Computed values

one-shot HSE06 on r2SCAN+rVV10 orbitals and geometries predicts that an antipolar o-HfO2 (211) film (Pbca, freestanding, 5 cation layers thick) (Miller indices referred to a 10.0 × 5.2 × 5.0 Å cell, 4 H2O adsorbed per 89 Å² surface cell on each side) (remark: not checked against measurements; sensitive to the arrangement of H; the k-mesh can miss a band edge) has an ionisation energy (face with the higher vacuum level) of 7.41 eV, an ionisation energy (face with the lower vacuum level) of 7.20 eV, an electron affinity (face with the higher vacuum level) of 1.38 eV, an electron affinity (face with the lower vacuum level) of 1.17 eV and a calculated band gap (counting any surface states) of 6.03 eV.
RPBE//rev-vdW-DF2 predicts that the (10-12) surface of hexagonal TaSi2 (P6422, #181) (outer planes as cut: Si/Si2/Si/TaSi at depths of 0.0/0.5/0.9/1.3 Å) (remark: not checked against measurements) has a surface energy (at mid-range chemical potentials) of 1.82 J/m².
harmonic transition-state theory on r2SCAN+rVV10//rev-vdW-DF2 gives the conversion of adsorbed Al(C2H5)2 and adsorbed IrF6 into adsorbed Al(C2H5)2F and adsorbed IrF5 on Al/Ir-terminated IrAl(110) (remark: the same calculation in rev-vdW-DF2 missed its lab check on barriers) a log10 of the backward rate constant in s⁻¹ (300 °C, per site at unit coverages) of -13.4.
r2SCAN+rVV10 predicts that Br-substituted rutile TiO2(110) (initially bare, 5.2 O/nm² replaced, 2 Br per O) (in-plane supercell area: 1.15 nm2) (remark: a rebuilt layer, which a real surface needn't reach; sensitive to the slab's thickness) has a highest occupied level of the slab's upper half (relative to vacuum) of -7.43 eV and a lowest unoccupied level of the slab's upper half (relative to vacuum) of -5.87 eV.
HISS gives a Na interstitial defect neighboring Pt at a substitutional site in Si (spin-polarized, total moment 0 μB at charge state +1 and 1 μB at charge state 0) (remark: the spin is unsure; other motions may carry the capture; the carrier changes its orbital on the way; such barriers missed their lab check, and real ones can be far lower) a Marcus capture barrier (hole capture at charge 0) of 0.32 eV.
r2SCAN gives an O atom (bonded to 3 In and 1 Ga; to 2 In and 1 Ga without the defect; 2.68 Å from the defect) at interstitial H (charge -1; as H on metal; nearest metals Ga at 1.6 Å, In at 2.7 Å, Zn at 2.8 Å, In at 3.1 Å and Ga at 3.5 Å) in amorphous mixed oxide of indium, gallium and zinc in the atomic proportions 2:2:1 (remark: such values missed their lab check; a learned potential made the glass; usually not the lowest form at this charge; includes a lasting rearrangement of the glass) a quadrupole coupling C_Q of ¹⁷O of 2.74 MHz and a field-gradient asymmetry η of 0.36.
optB88-vdW//rev-vdW-DF2 gives the reaction CH2CHCH2* + O* → CH2CHCH* + OH* on the Rh(111) surface (remark: not checked against measurements) a reaction energy (each species adsorbed separately) of 0.43 eV.
HSE06 gives a single N-for-O substitution in an amorphous oxide with cation composition In:Ga:Zn = 1:1:4 (O site originally coordinated by three Zn at 1.91, 1.95 and 1.96 Å and one In at 2.18 Å) (remark: a learned potential made the glass; not checked against measurements, and a related check on crystals missed; a single hole may be bound too weakly; one site in one model) an effective correlation energy U of 0.54 eV.
HSE06 on r2SCAN geometries gives a Zn atom (neighbours O at 1.86, 1.94 and 2.24 Å; H at 1.69 Å; nearest metal Ga at 2.77 Å; 1.69 Å from the defect) at an O vacancy holding one H (charge 0; as H on metal; the missing O was bonded to 1 In and 3 Zn; nearest metals Zn at 1.7 Å, In at 1.9 Å, Zn at 2.1 Å, Zn at 2.6 Å and Zn at 3.5 Å) in amorphous mixed oxide of indium, gallium and zinc in the atomic proportions 1:1:2 (remark: a learned potential made the glass; it may ionize in a larger cell; this form is never the stable one in HSE06) a net s spin on the atom (in its PAW sphere) of -0.004 electrons, a net p spin on the atom (in its PAW sphere) of 0.004 electrons and a net d spin on the atom (in its PAW sphere) of 0.020 electrons.
r2SCAN on HSE06 geometries gives a H interstitial defect in quartz-type GeO2 (charge 0, spin 1/2, about C1 symmetry, nucleus: O with 1 H at 0.98 Å and 1 Ge at 1.78 Å, 2.24 Å from the atom with the most spin) (remark: this charge is never the stable one) a quadrupole coupling eQVzz/h of ¹⁷O of 7.27 MHz and a net spin on the atom (in its Voronoi cell) of 0.104 electrons.
binary-encounter-Bethe (BEB) theory on Hartree-Fock orbitals with an ωB97M-V threshold predicts that gaseous Zn(SH)2 (name: bis(sulfanyl)zinc) (remark: not checked against measurements) has a total electron-impact ionization cross section at 10 eV of 0.0504 Å², a total electron-impact ionization cross section at 12 eV of 0.889 Å², a total electron-impact ionization cross section at 15 eV of 2.54 Å², a total electron-impact ionization cross section at 20 eV of 5.18 Å², a total electron-impact ionization cross section at 30 eV of 8.29 Å² and a total electron-impact ionization cross section at 50 eV of 10.5 Å².
ωB97M-V//r2SCAN+rVV10 gives the ligand transfer F* + Si(CH3)3(NMe2) → NMe2* + SiF(CH3)3, which hands NMe2 to a top Si atom (originally bonded to 3 O and 1 F) on low-cristobalite SiO2(101) with 4.9 F per nm² (in-plane supercell area: 1.63 nm2) (remark: not checked against measurements) an adsorption energy before reaction (negative if bound) of -0.64 eV, a reaction energy (from the separated reactants to the separated products) of -0.46 eV, a reaction energy (from the separated reactants to the adsorbed products, before desorption) of -0.90 eV and a desorption energy of the gaseous product of 0.44 eV.